DFT results

With GGA-PBEsol, we obtain for InAu2Sb (Pm) a formation energy of -0.13 eV atom⁻¹.
With r²SCAN, we obtain for LaAuSb$_2$ (No. 129) (in the LaCoSb$_2$ lattice) an electronic density of states near the Fermi level (within about 0.2 eV) of 0.330 states/eV per atom.